free-standing (10-11) film of 4 cation layers cut from hexagonal (P-3m1) La2O3, indexed with a = 3.9 Å, b = 3.9 Å, c = 6.1 Å, no adsorbates by r²SCAN+rVV10 (remark: not checked against measurements) => mean cation Bader charge in cation layer 1 (counted from the surface, mean of both faces) 2.01 e, mean cation Bader charge in cation layer 2 (counted from the surface, mean of both faces) 2.08 e
α-alumina, carbon at the aluminum position complexed with hydrogen at an interstitial site (C_Al–H_i), charge +1, spin 1/2, about C1 symmetry, nucleus: Al with 6 O at 1.76 to 2.17 Å, 3.14 Å from the atom with the most spin by r²SCAN on HSE06 geometries (remark: this charge is never the stable one) => quadrupole coupling eQVzz/h of ²⁷Al 7.69 MHz, net spin on the atom (in its Voronoi cell) 0.007 electrons